Calculated properties

When ferric vanadate (FeVO4) [P-1, triclinic] is calculated with r2SCAN+U+rVV10, the average net Bader charge per Fe atom is 2.00 e, the average net Bader charge per V atom is 2.30 e and the average net Bader charge per O atom is -1.08 e.

When tetragonal CsN3 [I4/mcm] is calculated with DFT-r2SCAN, the second-order elastic constant C11 is 27.0 GPa, the second-order elastic constant C12 is 14.4 GPa, the second-order elastic constant C13 is 12.5 GPa, the second-order elastic constant C33 is 27.7 GPa, the second-order elastic constant C44 is 4.9 GPa and the second-order elastic constant C66 is 8.5 GPa.

When C14H12Cl2Te2 [C2/c, monoclinic] is calculated with r2SCAN+rVV10, the mh* along c is 4.0 m_e and the mh* (∥ b) is 12 m_e.

We ran r2SCAN+rVV10 on Cr2S2BrCl [Pmm2] and found that its Cl 3p PDOS per atom integrated over occupied states is 5.4 and its occupied Cl 3p band center relative to the valence band maximum is -3.24 eV.